Simulation summary

| Compound | Symmetry | System | Theory | Remark | Result |
|---|---|---|---|---|---|
| amorphous Ga-Zn oxide (Ga:Zn = 1:5) | - | O atom (bonded to 4 Zn at 1.98 to 2.05 Å), defect-free, quenched sample 3 | r2SCAN meta-GGA | such values missed their lab check; a learned potential made the glass | oxygen-17 quadrupolar coupling C_Q -1.74 MHz; electric field gradient asymmetry parameter 0.42 |
| Ga replacing Si near the interface of an amorphous SiO2 layer on amorphous InGaZnO4 | - | within a-SiO2, 1.0 Å beyond interface 2, first shell of 4 O | HSE06 hybrid DFT | one site in one model | integrated spin density in charge state +1 0.00 μB; Ga–O bond length, the shortest bond of the Ga atom, in charge state +1 1.799 Å; q_IAO(Ga), charge state +1 1.22 e |
| CoCl2(10-14) slab with one more CoCl2 unit | - | ligand transfer Cl* + Hacac → acac* + HCl, which hands acac to the added Co atom (originally bonded to 4 Cl), 1.49 nm² supercell | transition-state theory on RPBE//r2SCAN+rVV10 | r2SCAN+rVV10 missed its lab check on barriers; a higher saddle may lie on the way | log10 of the rate per empty site in s⁻¹ for gas-phase reactant at 1 Torr crossing the barrier at 250 °C -4.4; log10 of the rate per empty site in s⁻¹ for gas-phase reactant at 1 Torr crossing the barrier at 350 °C -3.8; log10 of the kinetic constant in s⁻¹ for the adsorbed molecule passing over the barrier at 150 °C 4.5; log10 of the kinetic constant in s⁻¹ for the adsorbed molecule passing over the barrier at 250 °C 6.0; log10 of the kinetic constant in s⁻¹ for the adsorbed molecule passing over the barrier at 350 °C 7.0 |
| alpha-cristobalite SiO2 (101) surface carrying 4.9 × 10¹⁴ single silanols/cm² | - | band of the bend of OH bonded to Si (the higher in wavenumber of 2 such; one mode per cell) at the reacting site after the step Ge-O-H* + Hf(NMe2)4 → Ge-O-Hf(NMe2)3* + HNMe2 (earlier: GeCl4 binds at O-H and loses Cl as HCl, then H2O replaces the grafted group's Cl with OH, releasing HCl (three times)), 1.6 nm² surface cell | r2SCAN+rVV10 | the product may have lower forms | portion of the band attributable to the stated motion 68 % |
| amorphous ternary oxide containing indium and zinc in a mole ratio of 1 to 5 | - | Zn atom (bonded to 4 O; 3.70 Å from the defect) at an O vacancy (charge 0; the missing O was bonded to 2 In and 2 Zn; nearest metals In at 1.2 Å, Zn at 2.0 Å, In at 2.5 Å, Zn at 2.7 Å and Zn at 3.6 Å) | r2SCAN meta-GGA | such values missed their lab check; a learned potential made the glass | ⁶⁷Zn NQCC (C_Q) -22.8 MHz; electric field gradient asymmetry parameter 0.10 |
| isolated TiO2(101) slab of 6 cation layers cleaved from bulk anatase (I41/amd) | - | bare 2×1 supercell of 39 Å² with 1 Mg substituting for Ti and 1 O vacancy, dopants in cation layer 2 from the surface | r2SCAN on r2SCAN+rVV10 geometries | not checked against measurements | solution energy (taking up rock-salt MgO and giving off rutile TiO2) 1.366 eV per Mg; Δ(E_vac,near − E_vac,far) on doping (faces near to and far from the dopants) -0.37 eV |
| monoclinic HfO2 | - | In-Lu pair (In_Hf–Lu_Hf), charge -1, spin 1/2, about C1 symmetry, nucleus: Lu with 7 O at 2.15 to 2.30 Å, part of the defect, 2.23 Å from the atom with the most spin | HSE06 hybrid DFT | this charge is never the stable one; the isotropic part lacks core polarization | ¹⁷⁵Lu hyperfine tensor principal value of least absolute size -31.0 MHz; principal ¹⁷⁵Lu hyperfine value (middle in size) -33.9 MHz; principal ¹⁷⁵Lu hyperfine value (largest in size) -36.1 MHz |
| the aqueous half-reaction [Ru(NH3)4(H2O)2]⁴⁺ + e⁻ ⇌ [Ru(NH3)4(H2O)2]³⁺ | - | - | LC-ωPBE-D3(BJ)/SMD//B3LYP-D4 with no outer waters and a literature proton hydration energy | the same calculation in ωB97M-V/SMD missed its lab check; the method's mean absolute error on like measurements is 0.44 V | standard-state reduction potential referenced to SHE 2.72 V |
| reaction of the F⁻ anion with SiH2(OH)–GeH3 (model compound for SiGe) that cleaves the Si–Ge linkage in water | - | 3 additional explicit water molecules, 1 M etchant, associative mechanism | DLPNO-CCSD(T)/CBS//B3LYP-D4 plus ωB97M-V/SMD solvation | this method missed its lab check; no saddle was found, so a constrained structure stands in for it | ΔG‡(TS1) vs. separated reactants (Si–F formation, 25 °C) 35.4 kJ mol⁻¹ |
| AlN | - | Li-Sc pair (Li_Al–Sc_Al), charge +1, spin 3/2, about Cs symmetry, nucleus: Al with 4 N at 1.85 to 1.91 Å, 1.91 Å from the atom with the most spin, mean of 2 alike | HSE06 hybrid DFT | the isotropic part lacks core polarization | ²⁷Al isotropic hyperfine coupling constant -8.80 MHz; b(²⁷Al) = (A∥ − A_iso)/2 0.44 MHz |
| amorphous ternary oxide containing gallium and zinc in a mole ratio of 2 to 1 | - | Zn atom (bonded to 4 O; 3.27 Å from the defect) at an O vacancy (charge 0; the missing O was bonded to 2 Ga and 1 Zn; nearest metals Ga at 1.5 Å, Ga at 1.6 Å, Zn at 3.3 Å, Ga at 3.3 Å and Ga at 3.5 Å) | HSE06 on r2SCAN geometries | such values missed their lab check; a learned potential made the glass | ⁶⁷Zn NQCC (C_Q) 19.7 MHz |
| amorphous ternary oxide containing gallium and zinc in a mole ratio of 5 to 1 | - | O atom (bonded to 3 Ga; 3.99 Å from the defect) (the higher in coupling of 2 such) at interstitial H (charge +1; as a hydroxyl; nearest metals Ga at 2.3 Å, Ga at 2.4 Å, Ga at 2.5 Å, Ga at 2.6 Å and Ga at 3.4 Å) | LAK on r2SCAN geometries | such values missed their lab check; a learned potential made the glass; includes a lasting rearrangement of the glass | oxygen-17 quadrupolar coupling C_Q 5.30 MHz |
| a Si dangling bond (backed by two O and one Si) with added S near the interface of SiO2 on Si0.75Ge0.25(110) strained to Si | - | 1.4 Å into the amorphous SiO2 from interface 1 | r2SCAN meta-GGA | one site in one model; the site was built around H, so may be tight; a lower structure may be missing; the passivant also bonds to other atoms; not checked against measurements | E_bind of S (isolated-atom reference, positive = stable against loss of the atom), same charge +1 with and without the atom 3.19 eV; E_bind of S (isolated-atom reference, positive = stable against loss of the atom), same charge 0 with and without the atom 3.43 eV; E_bind of S (isolated-atom reference, positive = stable against loss of the atom), same charge -1 with and without the atom 4.96 eV; Eb vs. free S atom (EF = EV of Si0.75Ge0.25, positive when bound) 3.95 eV; binding energy relative to an isolated S atom with the Fermi level at midgap of Si0.75Ge0.25 (positive = bound) 4.27 eV; E_bind(S) (isolated-atom reference, exothermic positive, EF = E_CBM of Si0.75Ge0.25) 4.54 eV |
| bare Ru(0001) | - | band of the Ti-N stretch of N bonded to two C and Ti (one mode per cell) at the reacting site after the step Ti(NMe2)4 → Ti(NMe2)3* + NMe2*, 1.0 nm² cell | DFT (PBEsol) | not checked against measurements; the product may have lower forms | surface-normal component of the infrared intensity per cell 12 km/mol |
| Si0.5Ge0.5(100)-(2×1), with one H on each dimer atom, then modified (added HF: 4.9 per nm²) | - | recoil ejection of H from the surface, kick along the outward normal to the H atom, which has 1 H-Ge bond to the surface and lies 0.91 Å below the highest atom, 1.22 nm² cell at 0 K, one trajectory after a recoil of 3.967 eV | r2SCAN molecular dynamics | - | maximum restoring force F_max on H 2.54 eV/Å; outward normal displacement of H at peak force 0.97 Å; exit angle relative to the surface normal as the hydrogen breaks free 49 degrees; lateral kinetic energy of the H atom as it clears the surface 0.31 eV; E_kin of the slab at the instant the ejected H clears the surface 0.04 eV; largest slab-atom displacement at the moment the ejected H comes clear 0.23 Å |
| monoclinic ZrO2 | - | Ge-F pair (Ge_Zr–F_i), charge 0, spin 1/2, about C1 symmetry, nucleus: Zr with 8 O at 2.05 to 2.38 Å, 2.23 Å from the atom with the most spin | DD-PBE0 on HSE06 geometries | a lower, rearranged state exists; the isotropic part is numerically unsure by about 3 MHz; the isotropic part lacks core polarization | a_iso(⁹¹Zr) 12.8 MHz |
| ordered Ga0.75Al0.25P | P-43m | Al-site Sb, alloy with an ordered atomic arrangement | HSE06 hybrid DFT | - | nearest-neighbor Sb-P distance (charge state +2) 2.47 Å; Sb displacement from the ideal lattice site, charge state +2 0.00 Å; nearest-neighbor Sb-P distance (charge state 0) 2.58 Å; Sb displacement from the ideal lattice site, charge state 0 0.24 Å |
| amorphous ternary oxide containing indium and gallium in a mole ratio of 1 to 2 | - | In atom (bonded to 5 O; 3.95 Å from the defect) at an O vacancy (charge +2; the missing O was bonded to 2 In and 2 Ga; nearest metals In at 2.0 Å, Ga at 2.3 Å, Ga at 2.4 Å, In at 2.5 Å and In at 3.5 Å) | LAK on r2SCAN geometries | such values missed their lab check, which had only other elements; a learned potential made the glass | C_Q (e²qQ/h) of ¹¹⁵In 253 MHz |
| Rh(100)-mediated conversion of the SiOC(CH3)(CHC(CH3)(O)) adsorbate to acetylacetonate and Si adspecies | - | acac: acetylacetonate | optB88-vdW//rev-vdW-DF2 | the same calculation in rev-vdW-DF2 missed its lab check; the barrier may be too low, as DFT didn't follow the whole path | energy barrier for the surface reaction from the adsorbed initial state 0.53 eV |
| the aqueous cleavage of the Si-Si bond of Si(SiH3)F2-SiH3 (a cluster model of silicon) by F⁻ | - | 4 further explicit waters, etchant at 1 mol/L, associative path | ωB97M-V/SMD//B3LYP-D4 | this method missed its lab check; no saddle was found, so a constrained structure stands in for it | ΔG‡(TS1) vs. separated reactants (Si–F formation, 25 °C) 23.8 kJ mol⁻¹; ΔG_TS2 (Si-Si breaking, T = 25 °C, relative to the free reactants) 41.8 kJ mol⁻¹ |
| gas-phase oxidative addition Rh(EtCp) + HF → RhH(EtCp)F | - | - | transition-state theory with Eckart tunneling on PBE0-D3(BJ)//ωB97X-D3(BJ) | the same calculation in ωB97M-V missed its lab check on rates; needs a change of spin, so may be far slower; another path, which needs no crossing of spins, may set the rate; may be far slower at low pressure | base-10 logarithm of the bimolecular rate constant in cm³ molecule⁻¹ s⁻¹ for the singlet path at 100 °C in the high-pressure limit -15.8; base-10 logarithm of the bimolecular rate constant in cm³ molecule⁻¹ s⁻¹ for the singlet path at 200 °C in the high-pressure limit -15.4; base-10 logarithm of the bimolecular rate constant in cm³ molecule⁻¹ s⁻¹ for the singlet path at 300 °C in the high-pressure limit -15.1; base-10 logarithm of the bimolecular rate constant in cm³ molecule⁻¹ s⁻¹ for the singlet path at 400 °C in the high-pressure limit -14.8 |
| β-Si3N4(0001) with 6.0 OH and 6.0 NH per nm² | - | etch step (*N)2(*NH)SiF + HCl(g) → (*N)(*NH)SiClF + *NH (HCl breaking the Si-N back bond (to *N)), 1.50 nm² cell | r2SCAN+rVV10 | not checked against measurements; the surface is metastable, as it has a lower form | binding energy of the reactant to the surface (negative if bound) -0.38 eV |
| thermal ABC-type ALD of Ti5Si3 (A = Ti(CH3)Cl3, B = SiHCl3, C = H2) on Si/Ti-terminated Ti5Si3(0001) | - | doses: 10 Pa for 2 s then 100 Pa for 10 s then 100 Pa for 10 s, with 5 s purges | a mean-field microkinetic model on r2SCAN+rVV10//rev-vdW-DF2 (worse than guessing on published processes) | this model missed its lab check; growth from the precursor alone may be false; the model has no sink for the precursor's carbon, so any that stays limits growth; some by-products' volatility is assumed; saturation is unsure, as dense layers rebuild the surface; no growth of Ti5Si3, with solid TiC favoured; that may be false, as this functional puts deposition too far uphill | net Si GPC at 100 °C 0.00 atoms/nm²; net Ti GPC at 100 °C 0.00 atoms/nm²; net Si GPC at 300 °C 0.00 atoms/nm²; net Ti GPC at 300 °C -0.013 atoms/nm² |
| amorphous indium gallium zinc oxide with an atomic ratio of In:Ga:Zn = 2:3:1 | - | O atom (bonded to 1 Ga and 2 Zn; 2.67 Å from the defect) at an O vacancy holding two H (charge 0; as two H on metals; the missing O was bonded to 2 In and 1 Ga; nearest metals Ga at 1.8 Å, In at 2.1 Å, In at 2.5 Å, Ga at 3.0 Å and Zn at 3.0 Å) | LAK on r2SCAN geometries | such values missed their lab check; a learned potential made the glass | oxygen-17 quadrupolar coupling C_Q 5.41 MHz |